Computed values

| Compound | Symmetry | Method | Energy of formation [eV per atom] |
|---|---|---|---|
| PtAg | P-6m2 | HSE06 | -0.1 |